First-principles data

r²SCAN+rVV10 predicts that HfGe2Se2 [#129] has a calculated E_gap of 0.00 eV.
r2SCAN meta-GGA gives the (101) surface of hafnium zirconium germanide (HfZr4Ge3) [#140] an E_vac − EF of 3.58 eV.
r2SCAN meta-GGA predicts that AcMgNi4 intermetallic [#216] has a net magnetic moment μ of 0.13 μB/atom.
r2SCAN meta-GGA gives the (101) surface of HfNi14Al intermetallic [#123] (remark: on the HfNi7 side of (101), with the saddle 0.60 eV below the gas) a r2SCAN NH3(g) dissociative chemisorption barrier of 0.00 eV.
r2SCAN meta-GGA predicts that NaSc5Ir4Au2 intermetallic [#123] has a weighted surface energy γ̄ (Wulff shape) of 1.09 J/m^2, a proportion of the equilibrium particle surface occupied by the dominant facet type of 52 %, an equilibrium crystal shape (ECS) flatness of 2.37, a Wulff shape elongation of 1, a Wulff crystal sphericity of 0.80 and a 5 nm particle formation energy of -0.771 eV atom⁻¹.
r2SCAN meta-GGA predicts that Hf2N2Po [#137] (elements: metals) has a lowest energy change on exchanging the positions of two dissimilar atoms of 10.38 eV.
r2SCAN meta-GGA gives In4AlN5 [Cm] a mean sound velocity (Debye average) of 3.56 km s⁻¹, a maximum speed of sound in any direction of 6.50 km s⁻¹, a minimum sound velocity over all directions of 2.62 km s⁻¹, a characteristic acoustic impedance of the polycrystalline material of 39.2 MRayl and a minimum lattice thermal conductivity at 300 K (Cahill model) of 1.01 W/mK.
r2SCAN meta-GGA gives La4CuGaAs2F2 [P63/mmc] a net magnetic moment μ of 0.00 μB/atom.